Calculated properties

PBEsol predicts that a neutral vacancy on the antimony sublattice (V_Sb) (site 2 of 3) in Al4In3P4Sb3 in #160 (relative to the pure elements, supercell of 42 atoms) has a defect formation energy of -0.18 eV. HSE06 predicts that a neutral Ti vacancy (next to 1 Al, 8 Ru and 5 Ti) in Ti2Ru3Ni2Al3 in P4mm (40-atom cell, from the pure elements) (remark: doubtful: it includes the strain energy of another functional's geometry) has a defect formation energy of 5.17 eV. PBEsol gives a neutral Cu interstitial in Fr2AgF6 in Fm-3m (36-atom cell, from the pure elements) (remark: doubtful: the cells may be in different spin or electronic states, so their differences needn't come from the stated change) a defect formation energy of -5.60 eV. PET-OMat-S (machine-learned potential) gives the neutral gallium self-interstitial (Ga_i) in GaAuZr4 in #124 (relative to the pure elements, supercell of 24 atoms) a defect formation energy of 1.25 eV. PET-OMat-S (machine-learned potential) predicts that a neutral Co vacancy in Ti3NbRu3Co in Amm2 (32-atom cell, from the pure elements) has a defect formation energy of 1.36 eV. SevenNet-l3i5 (machine-learned potential) gives the neutral copper self-interstitial (Cu_i) in CuTiSb in #139 (relative to the pure elements, supercell of 30 atoms) a defect formation energy of 1.03 eV. PET-OMAD-S (machine-learned potential) predicts that a neutral P vacancy in Sc4PS4 in I4/m (36-atom cell, from the pure elements) has a defect formation energy of 2.39 eV. PBEsol gives a neutral Sn vacancy in HfSnS2 in R-3m (36-atom cell, from the pure elements) a defect formation energy of 0.28 eV. r2SCAN gives neutral chromium on the indium site (Cr_In) in a sheet of CrInS3 (relative to the pure elements, supercell of 20 atoms) a defect formation energy of -0.35 eV. BEEF-vdW gives the neutral sulfur self-interstitial (S_i) in Rh3S8 in #148 (rhodium-rich, 33 atoms/cell) (remark: doubtful: it includes the strain energy of another functional's geometry) a defect formation energy of 3.92 eV. r2SCAN+SOC gives a neutral Te vacancy in Ni5InTe in P4/mmm (28-atom cell, from the pure elements) (remark: doubtful: it includes the strain energy of another functional's geometry) a defect formation energy of 3.26 eV. r2SCAN gives a neutral vacancy on the boron sublattice (V_B) in PtCoFe2B2 in #42 (relative to the pure elements, supercell of 36 atoms) (remark: doubtful) a defect formation energy of 0.38 eV. HSE06 predicts that neutral gold on the indium site (Au_In) (next to 4 Au, 3 In and 3 Sn) in Sn3In3Au3Pd in #156 (relative to the pure elements, supercell of 30 atoms) (remark: doubtful: it includes the strain energy of another functional's geometry) has a defect formation energy of 0.30 eV. GAM predicts that neutral scandium on the magnesium site (Sc_Mg) in NiPdScMg in #216 (relative to the pure elements, supercell of 32 atoms) has a defect formation energy of -0.13 eV. PBEsol gives neutral strontium on the titanium site (Sr_Ti) in Pd3TiSr2As4 in #115 (relative to the pure elements, supercell of 40 atoms) a defect formation energy of 0.41 eV. r2SCAN+D3(BJ) gives a neutral vacancy on the potassium sublattice (V_K) (site 2 of 3) in Au2K3CsSb2 in #6 (relative to the pure elements, supercell of 32 atoms) a defect formation energy of 1.57 eV. r2SCAN+D3(BJ) gives a neutral vacancy on the fluorine sublattice (v_F) (site 2 of 2) in VAgF6 in #132 (relative to the pure elements, supercell of 32 atoms) (remark: doubtful: it includes the strain energy of another functional's geometry) a defect formation energy of 2.79 eV. HSE06 gives a neutral hydrogen interstitial (H_i) in AuKRbSb in #40 (relative to the pure elements, supercell of 32 atoms) (remark: doubtful: it includes the strain energy of another functional's geometry) a defect formation energy of 1.31 eV. r2SCAN gives a neutral vacancy on the nickel sublattice (V_Ni) (14-fold site) in Ni8Fe4Y in #12 (relative to the pure elements, supercell of 26 atoms) a defect formation energy of 1.68 eV. r2SCAN gives the neutral yttrium self-interstitial (Y_i) in In8AuY2 in #123 (relative to the pure elements, supercell of 33 atoms) (remark: doubtful) a defect formation energy of -0.03 eV. PBEsol predicts that a neutral N vacancy (next to 2 Hf and 3 Zr) in Hf4Zr3N8 in C2/m (30-atom cell, from the pure elements) has a defect formation energy of 3.48 eV. SevenNet-l3i5 (machine-learned potential) predicts that neutral selenium on the gallium site (Se_Ga) in GaY4TeSe2 in #10 (relative to the pure elements, supercell of 32 atoms) has a defect formation energy of -2.13 eV. PBEsol gives the neutral nitrogen self-interstitial (N_i) in AlGa7N5P3 in #6 (relative to the pure elements, supercell of 32 atoms) a defect formation energy of 2.25 eV. r2SCAN gives a neutral vacancy on the strontium sublattice (V_Sr) in RhSrGe2Si in #107 (relative to the pure elements, supercell of 45 atoms) a defect formation energy of 3.95 eV.